Calculated properties

| compound | symmetry | case | functional | remark | result |
|---|---|---|---|---|---|
| elemental silicon | Fd-3m, cubic | substitutional In on the Si site at the interstitial-type Frank partial dislocation, Burgers vector 1/3⟨111⟩, line along ⟨110⟩, fault plane (111), core structure: 5/7 ring, with every atom fourfold, one defect per 15.4 Å of line | HSE06 on r2SCAN geometries | the same calculation in r2SCAN missed its lab check | E<sub>b</sub> to the dislocation (E<sub>b</sub> > 0 attractive), E<sub>F</sub> − E<sub>VBM</sub> = 0.19 eV 1.74 eV; E<sub>b</sub> to the dislocation (E<sub>b</sub> > 0 attractive), E<sub>F</sub> − E<sub>VBM</sub> = 0.8 eV 1.03 eV |
| a-InGaZnO<sub>4</sub> at a low density of 5.24 g/cm³ | - | In atom (neighbours O at 2.08, 2.09, 2.10 and 2.33 Å; nearest metal Zn at 3.01 Å; 1.84 Å from the defect) with the most spin in its sphere at an O vacancy (charge +1; the missing O was bonded to 2 In and 2 Zn; nearest metals In at 1.8 Å, In at 2.1 Å, Zn at 2.2 Å, Zn at 2.3 Å and Ga at 3.4 Å) | LAK on r2SCAN geometries | a learned potential made the glass; this form is never the stable one in HSE06 | s-orbital spin population in the atom's PAW sphere 0.114 electrons; α minus β p-electron population in the atom's PAW sphere 0.108 electrons; spin-up minus spin-down d occupation in the atom's PAW sphere 0.000 electrons |
| aqueous etch step in which water breaks the Ge-H bond of SiGe (modeled as the cluster GeH(SiH<sub>3</sub>)F-H) | - | neat H₂O, associative path, 3 added explicit H₂O | ωB97M-V/SMD//B3LYP-D4 | this method missed its lab check; the change with temperature is unreliable; ωB97M-V's barriers for Ge and SiGe are far above those from measured etch rates | maximum Gibbs energy rise from the reactants or any minimum to a later transition state at 80 °C 146.6 kJ/mol; log10 of the reaction rate per bond in 1/s from the Eyring equation for pure water at 80 °C -8.8; maximum Gibbs energy rise from the reactants or any minimum to a later transition state at 160 °C 159.8 kJ/mol; log10 of the reaction rate per bond in 1/s from the Eyring equation for pure water at 160 °C -6.3 |
| CH<sub>2</sub>C adsorbate on the Al/Sc-terminated Al<sub>3</sub>Sc(111) facet | - | - | r2SCAN+rVV10//rev-vdW-DF2 | the same calculation in rev-vdW-DF2 missed its lab check | E<sub>f</sub> (vs. CH<sub>4</sub>(g), H<sub>2</sub>(g)) 2.60 eV |